First-principles data

DFT-HSE06 predicts that GaAsO4 (space group C2221) has a complexity factor of the electrons in HSE06 of 1, an electron mass in HSE06, in the lightest direction of 0.48 mₑ, an electron mass in HSE06, in the heaviest direction of 0.49 mₑ, a least vertical distance from the electrons' band to the next, near its edge, in HSE06 of 2.7 eV, an assured complexity factor of the electrons in HSE06 of 1 and an assured density-of-states mass of the electrons in HSE06 of 0.47 mₑ.